[r2SCAN+rVV10] SrZrSe₃ in Pnma, 600 K: frequency below which heat is carried in 100 nm grains (50%) = 55 cm-1, frequency below which heat is carried in 100 nm grains (90%) = 160 cm-1
[r²SCAN] PdZrF₆ in R3̄, 300 K: frequency below which heat is carried in 100 nm grains (50%) = 52 cm-1, frequency below which heat is carried in 100 nm grains (90%) = 126 cm-1
[r²SCAN] SrHfGe₂O₇ in C2, 600 K: frequency below which heat is carried in 100 nm grains (50%) = 82 cm-1, frequency below which heat is carried in 100 nm grains (90%) = 303 cm-1
[r2SCAN+U] pyrophanite (MnTiO₃) in R3̄, 600 K: frequency below which heat is carried in 100 nm grains (50%) = 96 cm-1, frequency below which heat is carried in 100 nm grains (90%) = 285 cm-1
[r²SCAN] Ba₃LaInO₆ in R3̄c, 300 K: frequency below which heat is carried in 100 nm grains (50%) = 63 cm-1, frequency below which heat is carried in 100 nm grains (90%) = 210 cm-1
[r²SCAN] CdBeSe₂ in Pna2₁, 300 K: frequency below which heat is carried in 100 nm grains (50%) = 44 cm-1, frequency below which heat is carried in 100 nm grains (90%) = 152 cm-1
[r2SCAN+rVV10] Ga₄GeSb₂Te in I4̄2m, 600 K: frequency below which heat is carried in 100 nm grains (50%) = 57 cm-1, frequency below which heat is carried in 100 nm grains (90%) = 100 cm-1
[r²SCAN] DyBi₂O₄I in P4/mmm, 300 K: frequency below which heat is carried in 100 nm grains (50%) = 73 cm-1, frequency below which heat is carried in 100 nm grains (90%) = 306 cm-1